Computed values

r²SCAN gives LiMoS₂ (lithium molybdenum sulfide) in P-1, No. 2 a shear modulus of 56.6 GPa, a Young's modulus of 139 GPa, a Poisson ratio of 0.23, a density of 4.50 g/cm³, a hydrostatic bulk modulus of 83.0 GPa and a universal anisotropy index of 0.58.
r²SCAN predicts that intermetallic Sc₃TiCu₄ in P4/mmm, No. 123 has a formation energy of -0.2 eV per atom.
r²SCAN gives La₂CoIr₃Si₄ (lanthanum cobalt iridium silicide) in P-4m2, No. 115 a volume of 17 Å³ per atom.
r2SCAN + SOC predicts that Rb₂NiPt₂S₄ (rubidium nickel platinum sulfide) in Fmmm, No. 69 has a valence spin splitting of 0.00 meV, a valence spin splitting coefficient α of 0.00 eV Å, a conduction spin splitting of 0.00 meV and a conduction spin splitting coefficient α of 0.00 eV Å.
r²SCAN predicts that RhPdSi₂ (rhodium palladium silicide) in Pmc2₁, No. 26 has a colour CIELAB (L*) of 72, a colour CIELAB (a*) of 0.00, a colour CIELAB (b*) of -4 and a colour CIELAB (C*) of 4.
r2SCAN+rVV10 predicts that RuBr₄ (ruthenium bromide) in P2/m, No. 10 has a net magnetic moment of 0.0 μB per atom.
r²SCAN gives intermetallic YScAg₄ in Cmmm, No. 65 a volume of 20 Å³ per atom.
r2SCAN+rVV10 gives Se in C2/c, No. 15 a formation energy of 0.1 eV per atom. When Se (amorphous, vitreous) is measured, the formation enthalpy is 5 kJ/mol (298 K).
r²SCAN gives BaZn₃C₄O₁₂ in R32, No. 155 a computed least direct gap slope with log volume of -3.90 eV and a hydrostatic bulk modulus of 103 GPa.
r²SCAN predicts that MgPd₆Te (magnesium palladium telluride) in P4/mmm, No. 123 has a colour CIELAB (L*) of 82, a colour CIELAB (a*) of -1, a colour CIELAB (b*) of 2 and a colour CIELAB (C*) of 3.
r²SCAN predicts that intermetallic LaPd₅Al₂ in Immm, No. 71 has an electrons per atom (filled shells, La 5d) of 1.9, a band centre from the Fermi level (filled shells, La 5d) of -2.63 eV, an electrons per atom (filled shells, La 4f) of 0.2, a band centre from the Fermi level (filled shells, La 4f) of -2.28 eV, an electrons per atom (filled shells, Pd 4d) of 9.3 and a band centre from the Fermi level (filled shells, Pd 4d) of -3.37 eV.
r²SCAN predicts that Cs₂SrPu₂O₇ (cesium strontium plutonium oxide) in I4/mmm, No. 139 has a nearest neighbours (Pu–O) of 1.97 Å, a nearest neighbours (Sr–O) of 2.85 Å and a nearest neighbours (Cs–O) of 3.10 Å.
r²SCAN predicts that Ba₂Pd₆AgSb (barium palladium silver antimonide) in C2/m, No. 12 has a colour CIELAB (L*) of 78, a colour CIELAB (a*) of -2, a colour CIELAB (b*) of 1 and a colour CIELAB (C*) of 2.
r²SCAN gives AgZnIn2 in R-3m a shear modulus of 12.5 GPa, a Young's modulus of 35.1 GPa, a Poisson ratio of 0.40, a density of 8.12 g/cm³, a hydrostatic bulk modulus of 58.3 GPa and a universal anisotropy index of 13.
r²SCAN gives Ba₂AgZn₄Ge₃ (barium silver zinc germanide) in P-4m2, No. 115 a volume of 22 Å³ per atom.
r²SCAN gives Mg3PtCu2 in P-3m1 a shear modulus of 36.6 GPa, a Young's modulus of 97.1 GPa, a Poisson ratio of 0.33, a density of 7.15 g/cm³, a hydrostatic bulk modulus of 93.5 GPa and a universal anisotropy index of 4.8.
r²SCAN gives intermetallic CaYGa₃ in Cmcm, No. 63 a mean interband ε2 from 800 to 2500 nm of 20.
r²SCAN gives ScAuAs₂ (scandium gold arsenide) in P4/nmm, No. 129 a field gradient Vzz (Sc) of 1.51 ×10²¹ V/m², a field gradient's asymmetry (Sc) of 0.00, a quadrupole coupling size (Sc) of 8.05 MHz and a highest NQR line (Sc) of 1.73 MHz.
r2SCAN+rVV10 predicts that CsNaZnS₂ (cesium sodium zinc sulfide) in C2/c, No. 15 has a formation energy of -1.2 eV per atom.
r²SCAN predicts that intermetallic La₂Au₃Ga₄Al in P-4m2, No. 115 has a plasma frequency of 4.68 eV, a rms Fermi velocity of 6.99 ×10⁵ m/s, a resistivity times mean free path of 16.7 ×10⁻¹⁶ Ω m², a lowest plasma frequency of 3.42 eV, a highest plasma frequency of 5.19 eV and a resistivity times mean free path along best axis of 13.6 ×10⁻¹⁶ Ω m².
r²SCAN gives intermetallic In₇Bi in I4/mmm, No. 139 a volume of 27 Å³ per atom.
r²SCAN predicts that intermetallic Hf₂FeCo in P4/mmm, No. 123 has an interband ε2 (0.5 eV) of 19, an interband ε2 (0.75 eV) of 15, an interband ε2 (1 eV) of 16, an interband ε2 (1.25 eV) of 15, an interband ε2 (1.5 eV) of 15 and an interband ε2 (2 eV) of 16.
r²SCAN gives Ag₄SiS₄ in C2, No. 5 a hole mass (along b) of 0.98 m_e, a hole mass (at 5° from c) of 1.1 m_e and a hole mass (at 5° from the normal to the bc plane) of 17 m_e.
r²SCAN gives intermetallic Ta₆Mo₅Pd in Immm, No. 71 a nearest neighbours (Ta–Mo) of 2.75 Å and a nearest neighbours (Ta–Pd) of 2.82 Å.
r²SCAN gives Tl₂CrPu₃O₁₂ (thallium chromium plutonium oxide) in C2/m, No. 12 an effective density of valence states at 300 K of 1.2e+20 per cm³, a distance to the next valence band of its spin of 0.06 eV and a distance to the valence top of the other spin of 0.73 eV.
r²SCAN predicts that intermetallic In₂Ga₂Sn in C2/m, No. 12 has a colour CIELAB (L*) of 92, a colour CIELAB (a*) of 0.00, a colour CIELAB (b*) of -1 and a colour CIELAB (C*) of 1.
r²SCAN predicts that Na₄CuMo₃O₁₂ (sodium copper molybdenum oxide) in P-1, No. 2 has an electron density of states mass of 15 m_e, an effective density of conduction states at 300 K of 1.5e+21 per cm³, a distance to the next conduction band of its spin of 0.09 eV, a hole density of states mass of 14 m_e, an effective density of valence states at 300 K of 1.4e+21 per cm³ and a distance to the next valence band of its spin of 0.11 eV.
r²SCAN gives TiNi2In5 in I4/mmm a states at the Fermi level per eV per atom of its element (Ti 3d) of 0.99, a states at the Fermi level per eV per atom of its element (Ni 3d) of 0.43, a states at the Fermi level per eV per atom of its element (In 5s) of 0.028 and a states at the Fermi level per eV per atom of its element (In 5p) of 0.15.
r2SCAN + SOC predicts that intermetallic Ni₃Pd₄ in C2/m, No. 12 has a magnetic anisotropy constant of 0.18 MJ/m³, a magnetic anisotropy energy of 0.035 meV per magnetic atom, a magnetic anisotropy field of 0.94 T, a magnetic hardness parameter of 0.99, a bound on the energy product of 47 kJ/m³ and a spin magnetisation of 0.48 T.
r2SCAN+rVV10 predicts that FrBiCdCl₆ (francium bismuth cadmium chloride) in P312, No. 149 has a formation energy of -1.5 eV per atom.
HSE06 gives Na₃Sc₃TiS₈ (sodium scandium titanium sulfide) in R-3m, No. 166 a computed least direct gap of 1.99 eV and a computed band gap with spin-orbit coupling of 1.96 eV.
r²SCAN predicts that intermetallic YMg₂ in Fd-3m, No. 227 has a field gradient Vzz (Y) of 0.00 ×10²¹ V/m², a field gradient Vzz (Mg) of 0.64 ×10²¹ V/m², a field gradient's asymmetry (Mg) of 0.00, a quadrupole coupling size (Mg) of 3.10 MHz and a highest NQR line (Mg) of 0.931 MHz.